Calculated properties

Compound  Symmetry  Functional  Compression modulus [GPa]
Si3Ge2Sn  P3m1  SevenNet-l3i5 (machine-learned potential)  67